Formula & Symmetry & System & Functional & Remark & Interaction energy of the pair (negative for attraction) [eV] \\
\hline
YMgZn11 & C2/m, No. 12 & intermediate pair & hybrid DFT (HSE06) & doubtful: it includes the strain energy of another functional's geometry & -0.025 \\
Ta7BiGa4C4 & Cm, No. 8 & near pair & TM & doubtful: it includes the strain energy of another functional's geometry & -1.274 \\